1. tetragonal iron digermanide (space group P4/mmm): PBEsol DOS within ~0.2 eV of E$_F$ 0.547 states/eV per atom, mean Fermi velocity ⟨v$_F$⟩ 2.256 10⁵ m/s, maximum site-projected spin moment 0.000 μ_B; vs experimental value: FeGe2 (I4/mcm): ordered moment 1 μB (for Fe, 4.2 K, approximate)
2. tetragonal HfSiO (space group P4/nmm): PBE+D3(BJ) modulus of rigidity (Hill average) 119.4 GPa, VRH-averaged elastic modulus E 295.8 GPa, c$_{11}$ 328.2 GPa, c$_{12}$ 116.7 GPa, c$_{13}$ 89.44 GPa, c$_{33}$ 462.3 GPa
3. trigonal Al$_5$BN$_6$ (space group P3m1), under 7.5 GPa pressure: r2SCAN+rVV10 m$_e$* 0.38 mₑ
4. rhombohedral CdInAlO$_4$ (space group R3m), (0001)-plane biaxial strain: -0.75%: PBEsol length of lattice vector a 3.296 Å, length of lattice vector c 27.18 Å, density 6.201 g/cm3, average nearest-neighbor distance 1.996 Å, minimum first-shell distance around In 2.167 Å, largest In–ligand distance in the first coordination shell 2.205 Å